Compound & System & Method & Remark & Result \\
\hline
two-atom system of uncharged Ge and Br in free space & lowest electronic state found, positive if the Br end is positive & scalar-relativistic r2SCAN & - & μ(R = 1.2 Å) 2.88 D; μ(R = 1.3 Å) 2.88 D; μ(R = 1.4 Å) 2.78 D; μ(R = 1.5 Å) 2.58 D; μ(R = 1.6 Å) 2.29 D; μ(R = 1.8 Å) 1.46 D \\
two-atom system of uncharged Ni and Lu in free space & lowest electronic state found, positive if the Lu end is positive & scalar-relativistic r2SCAN & - & μ(R = 0.3 Å) -0.67 D; μ(R = 0.35 Å) 0.03 D; μ(R = 0.4 Å) -0.50 D; μ(R = 0.45 Å) 1.07 D; μ(R = 0.5 Å) 0.83 D; μ(R = 0.6 Å) 3.11 D \\
two-atom system of uncharged Ga and Xe in free space & lowest electronic state found, positive if the Xe end is positive & scalar-relativistic r2SCAN & - & μ(R = 0.3 Å) -0.80 D; μ(R = 0.35 Å) -0.46 D; μ(R = 0.4 Å) -0.40 D; μ(R = 0.45 Å) -0.38 D; μ(R = 0.5 Å) -1.93 D; μ(R = 0.6 Å) 0.09 D \\
two-atom system of uncharged Ag and Sb in free space & lowest electronic state found, positive if the Sb end is positive & scalar-relativistic r2SCAN & - & μ(R = 2.4 Å) -2.10 D \\
gaseous [LiCl]2 & - & PBE0-D3(BJ) & - & molecular dipole moment 0.01 D; HOMO level -8.05 eV; calculated E$_{LUMO}$ − E$_{HOMO}$ 7.24 eV; E$_{ZPVE}$ 13.3 kJ/mol; standard molar entropy at 298 K 291 J/(mol K); strongest IR band position (harmonic) 531 1/cm \\
gaseous RuO3(OSiH2OSiH2OH)(OH) & - & ωB97X-V & a species has a lower, rearranged form & μ 1.44 D \\
gaseous AlBr3(NHMe2) & - & PBE0-D3(BJ) & - & molecular dipole moment 6.42 D; HOMO level -7.80 eV; calculated E$_{LUMO}$ − E$_{HOMO}$ 7.05 eV; E$_{ZPVE}$ 263.3 kJ/mol; standard molar entropy at 298 K 448 J/(mol K); strongest IR band position (harmonic) 463 1/cm \\
gaseous GaCl2(OCH2CF3) & name: dichloro(2,2,2-trifluoroethoxo)gallium & ωB97M-V without VV10//ωB97X-D3(BJ) & - & dipole moment μ 1.90 D \\